Q: What does DFT (r2SCAN) give for K<sub>4</sub>RuO<sub>5</sub> (C2)?
A: The mean atoms-in-molecules (AIM) charge on K is 0.84 e, the mean atoms-in-molecules (AIM) charge on Ru is 2.13 e and the mean atoms-in-molecules (AIM) charge on O is -1.09 e.

Task: estimate the DFT (r2SCAN) result for Sr2PdZn7 (P-4m2).
Answer: shear modulus μ 18.3 GPa, elastic modulus (E) 49.8 GPa, lateral contraction ratio ν 0.36, density ρ 6.16 g/cm^3, bulk modulus (K) 59.5 GPa and universal anisotropic index 0.70

Task: estimate the DFT (r2SCAN) result for Mg<sub>3</sub>Au<sub>2</sub>Ga<sub>4</sub> (C2/m).
Answer: calculated band gap with SOC 0.00 eV

Task: estimate the DFT (r2SCAN) result for Ca<sub>2</sub>Pd<sub>4</sub>Ga<sub>3</sub>Sn (P-4m2).
Answer: D(E<sub>F</sub>) with spin-orbit interaction 0.47 per eV per atom